1. Cu atom adsorbed on the Al/Cu-terminated C2/m-CuAl(20-1) surface, ideal cut, cell with β = 125°: RPBE + transition-state theory with r2SCAN vibrations (remark: the same calculation in r2SCAN missed its lab check on pure metals' adatoms; a lower form of the defect may exist; another, rearranged cut of this plane is lower; this ideal face wouldn't be stable in equilibrium) base-10 logarithm of the defect diffusion coefficient (cm²/s) parallel to [0-10] at 300 °C -9.7
2. Al vacancy on Au-terminated fluorite AuAl2(100), bulk-truncated surface, most stable termination: PBEsol + transition-state theory with r2SCAN vibrations (remark: the same calculation in r2SCAN missed its lab check on pure metals' adatoms; its lowest form is 2 × Al vacancy plus Al adatom; a lower form of the defect may exist; this ideal face wouldn't be stable in equilibrium) log₁₀(D_d / cm² s⁻¹) at 300 °C -8.8, decimal logarithm of the thickness-weighted surface mass diffusivity δD in cm³/s at 100 °C in the stoichiometric crystal -23.2, decimal logarithm of the thickness-weighted surface mass diffusivity δD in cm³/s at 300 °C in the stoichiometric crystal -18.4, decimal logarithm of the thickness-weighted surface mass diffusivity δD in cm³/s at 400 °C in the stoichiometric crystal -17.1
3. tetragonal Hf2Si (I4/mcm), Hf_Si-V_Si pair: r2SCAN + transition-state theory with r2SCAN vibrations (remark: this method missed its lab check on diffusion in compounds; a lower path may exist) log10 of the basal-plane defect diffusion coefficient in cm²/s at 300 °C -51.5
4. surface vacancy in fcc Cu(210), ideal bulk-truncated surface: PBEsol + transition-state theory with r2SCAN vibrations (remark: the same calculation in r2SCAN missed its lab check on pure metals' adatoms; this ideal face wouldn't be stable in equilibrium) base-10 logarithm of the defect diffusion coefficient (cm²/s) across [001] at 300 °C -8.6
5. adsorbed Ru atom on Si-terminated RuSi(210) (CsCl type), bulk-truncated surface, most stable termination: r2SCAN + transition-state theory with r2SCAN vibrations (remark: this method missed its lab check on pure metals' adatoms; a lower path may exist; uses lower magnetic states in which it wasn't relaxed; this ideal face wouldn't be stable in equilibrium) base-10 logarithm of the defect diffusion coefficient (cm²/s) across [001] at 300 °C -29.6, log10 of the surface-layer thickness–diffusivity product for mass transport (δD, cm^3 s^-1), 100 °C, across [001], at exact stoichiometry -67.4, log10 of the surface-layer thickness–diffusivity product for mass transport (δD, cm^3 s^-1), 300 °C, across [001], at exact stoichiometry -46.3, log10 of the surface-layer thickness–diffusivity product for mass transport (δD, cm^3 s^-1), 400 °C, across [001], at exact stoichiometry -40.5
6. cubic AlRh (Pm-3m), Al vacancy: r2SCAN + transition-state theory with r2SCAN vibrations (remark: this method missed its lab check on diffusion in compounds) log10(D_defect / cm² s⁻¹) at 300 °C -20.7
7. ZrSi (Cmcm), Zr vacancy: PBEsol + transition-state theory with r2SCAN vibrations (remark: the same calculation in r2SCAN missed its lab check on diffusion in compounds; a lower path may exist) base-10 logarithm of the b-axis defect diffusivity in cm²/s at 300 °C -41.6
8. Al2Ca (Fd-3m), Al-Ca divacancy: RPBE + transition-state theory with r2SCAN vibrations (remark: the same calculation in r2SCAN missed its lab check on diffusion in compounds) log10(D_defect / cm² s⁻¹) at 300 °C -8.4
9. TiSi (Pnma), interstitial Si: r2SCAN + transition-state theory with r2SCAN vibrations (remark: this method missed its lab check on diffusion in compounds) log10 of the defect diffusion coefficient along the c axis in cm²/s at 300 °C -15.1
10. Sc vacancy on Al-terminated L12 Al3Sc(210), bulk-truncated surface, most stable termination: RPBE + transition-state theory with r2SCAN vibrations (remark: the same calculation in r2SCAN missed its lab check on pure metals' adatoms; its lowest form is Al vacancy plus Sc vacancy plus Al adatom; a lower form of the defect may exist; this ideal face wouldn't be stable in equilibrium) base-10 logarithm of the defect diffusion coefficient (cm²/s) parallel to [001] at 300 °C -21.4, log10 [δ_sD_s (cm³/s)] along [001], 100 °C, stoichiometric compound -47.9, log10 [δ_sD_s (cm³/s)] along [001], 300 °C, stoichiometric compound -34.2, log10 [δ_sD_s (cm³/s)] along [001], 400 °C, stoichiometric compound -30.3
11. atomic Si(ads) on the Si-terminated (100) plane of MnP-type PdSi, ideal bulk-truncated surface: RPBE + transition-state theory with r2SCAN vibrations (remark: the same calculation in r2SCAN missed its lab check on pure metals' adatoms; a lower path may exist; another, rearranged cut of this plane is lower; this ideal face wouldn't be stable in equilibrium) base-10 logarithm of the defect diffusion coefficient (cm²/s) parallel to [010] at 300 °C -5.7
12. vacancy left by removing one Si atom from the Hf/Si-terminated (001) surface of FeB-type HfSi, bulk-truncated surface, most stable termination: r2SCAN + transition-state theory with r2SCAN vibrations (remark: this method missed its lab check on pure metals' adatoms; uses lower magnetic states in which it wasn't relaxed; this ideal face wouldn't be stable in equilibrium) base-10 logarithm of the defect diffusion coefficient (cm²/s) parallel to [010] at 300 °C -21.4, log10 [δ_sD_s (cm³/s)] along [010], 100 °C, stoichiometric compound -61.8, log10 [δ_sD_s (cm³/s)] along [010], 300 °C, stoichiometric compound -43.2, log10 [δ_sD_s (cm³/s)] along [010], 400 °C, stoichiometric compound -38.1